Sn$_4$C$_2$TeSe [P$\bar{6}$m2] by DFT (r2SCAN) -> ΔE$_f$ 0.64 eV atom⁻¹
BiCrI6 [C2] by hybrid DFT (HSE06) -> reciprocal of the direction-averaged inverse hole effective mass 1.110 m_0, maximum atom-resolved spin moment 3.273 μB
Sr$_4$Ga$_6$O$_{12}$S [I$\bar{4}$3m], biaxially strained by +0.75% in the (001) plane by DFT (r2SCAN) -> calculated density 3.814 g/cc, average nearest-neighbor distance ⟨d$_{NN}$⟩ 1.993 Å, distance from oxygen to the closest atom in its first coordination shell 1.841 Å, longest O bond length in the first coordination shell 1.844 Å, strain perpendicular to the (001) plane -1.067 %
PbZrO$_3$ [P4mm], lattice fixed to that of PbSnO$_3$ by optB86b-vdW -> conduction-band effective mass 0.31 m_0
InNbCl5 [Imma] by DFT (PBEsol) -> mean atomic volume 31.7 Å³/atom
B$_5$PN$_2$Sb$_2$ [I$\bar{4}$m2] by PET-OMAD-S (machine-learned potential) -> single-crystal elastic constant C44 14.48 GPa, isotropic Poisson ratio (VRH) 0.374, H$_V$ (empirical estimate) 7.270 GPa
SnCdSeTe [R3m] by DFT-LDA (remark: doubtful: it includes the strain energy of another functional's geometry) -> ΔE$_f$ -0.34 eV atom⁻¹
FeNi$_5$ [P4/mmm] by DFT-LDA -> net spin moment 0.90 μB/atom